HSE06 gives B substituting for Al neighboring Ga substituting for Al in wurtzite aluminum nitride (charge +1, spin 1/2, about C1 symmetry, nucleus: B with 3 N at 1.52 to 1.53 Å, part of the defect, 2.7 Å from the atom with the most spin) (remark: in a test radical the isotropic part was over 25% off the all-electron value) a boron-11 hyperfine tensor eigenvalue closest to zero of 0.75 MHz, a middle ¹¹B hyperfine tensor eigenvalue (ordered by magnitude) of -1.56 MHz, a principal ¹¹B hyperfine coupling constant with the largest absolute value of -1.62 MHz and a core-polarization correction to the ¹¹B Fermi-contact hyperfine coupling of 0.88 MHz.